Calculated properties

PET-OMat-S+D3(BJ) (machine-learned potential) run on Sb2SSe2 (space group R-3m) (remark: without LO-TO splitting) finished: highest phonon wavenumber at q = 0 (without LO–TO splitting) = 226 cm⁻¹
DFT (PBEsol) run on AuBiK2 (space group Cmcm), Ge incorporated on the Bi sublattice (Ge_Bi), 1 out of 8 finished: substitution energy = 1.0 eV
PET-OMAD-S (machine-learned potential) run on Ir2PdTi3 (space group P4/mmm), neutral Pd-on-Ir antisite (Pd_Ir), 24 atoms per supercell, pure elements as reference finished: E_f = 0.6 eV
PET-OMat-S (machine-learned potential) run on A15 IrV3 (space group Pm-3n), Rh incorporated on the Ir sublattice (Rh_Ir), 1 out of 8 finished: substitution energy = 0.7 eV
DFT (PBEsol) run on Ca5PdAg4 (space group P4/mmm), (101) surface, 3.5 Å film finished: density of states within about 0.2 eV of the Fermi energy = 0.751 states/eV per atom
DFT (r2SCAN) run on AlAs2Ga2P (space group C2), neutral native Ga interstitial (Ga_i), 48 atoms per supercell, pure elements as reference (remark: doubtful) finished: E_f = 3.6 eV
WC run on Pt4NiAu (space group P4/mmm) (remark: doubtful: it includes the strain energy of another functional's geometry) finished: enthalpy of formation = 0.0 eV per atom
PET-OMat-S+D3(BJ) (machine-learned potential) run on Cu3Na3P2S8 (space group P1) finished: atomic volume = 19 Å³ per atom
SevenNet-0 (machine-learned potential) run on CaPtSi (space group P213) finished: enthalpy of formation = -1.0 eV per atom
DFT (r2SCAN) run on LaMgSn (space group P31m) finished: density of states within about 0.4 eV of the Fermi energy = 0.731 states/eV per atom
SevenNet-0 (machine-learned potential) run on ordered Fe3Ga2Si2.5Ge1.5 (space group Amm2) finished: atomic volume = 13 Å³ per atom
DFT (PBEsol) run on Co5Cr, thin (100)-oriented layer, parent-cubic {110} orientation, thickness of about 7 Å, with replacement of the outermost cobalt by manganese (remark: doubtful) finished: magnetic moment per atom = 1.4 μB per atom
DFT (r2SCAN) run on Sc2MnRh3 (space group Cmmm), (100) surface, 4.4 Å film finished: theoretical energy band gap = 0.0 eV
DFT (r2SCAN) run on CuHfInPd (space group F-43m) finished: density of states within about 0.4 eV of the Fermi energy = 0.376 states/eV per atom
DFT (r2SCAN) run on CoFe4NiPt2 (space group P4mm), (1 1 0) slab, 7.5-Å-thick slab finished: E_vac − E_F = 4.8 eV
PET-OMAD-S (machine-learned potential) run on IrMg2Zn2 (space group C2/c), (1 0 0) slab, 9.1-Å-thick slab finished: surface energy γ = 1.0 J/m2
HSEsol run on rhombohedral Cr2Se3, Co incorporated on the Cr sublattice (Co_Cr) (site 2 of 3), 25% Co doping finished: total magnetic moment per cell = 9.074 μ_B, maximum local spin moment = 3.247 μ_B
HISS run on Au2BaMgZn (space group I-4m2), (1 0 0) slab, 8.7-Å-thick slab (remark: doubtful: it includes the strain energy of another functional's geometry) finished: surface energy γ = 0.7 J/m2
DFT (PBEsol) run on wurtzite CdTe, Mn incorporated on the Cd sublattice (Mn_Cd), 1 out of 18 finished: substitution energy = 0.9 eV
r²SCAN+rVV10 run on Fe5B2Si (space group I4/mcm), Be substituting for Si, 1 in 4 (remark: doubtful: it includes the strain energy of another functional's geometry) finished: substitution energy = 0.4 eV
HISS run on Sn2SrTe3 (space group C2/m), (0 1 0) slab, 13.7-Å-thick slab finished: theoretical energy band gap = 0.5 eV
DFT (PBEsol) run on ScZn2 (space group P63/mmc), Cd incorporated on the Zn sublattice (Cd_Zn) (6-fold site), 1 out of 24 finished: substitution energy = 0.4 eV
PET-OMat-S (machine-learned potential) run on AuLaPtSi2 (space group P4/nmm) finished: bulk modulus = 124 GPa
PET-MAD-S 1.6 (machine-learned potential) run on Ge3HfLa (space group P63/mmc) finished: elastic stiffness coefficient c44 = 43.98 GPa, Poisson's ratio (Hill) = 0.249, longitudinal wave velocity of the polycrystalline aggregate = 4.381 km s⁻¹, shear sound speed (polycrystalline) = 2.533 km s⁻¹, θ_D from elastic constants = 299.8 K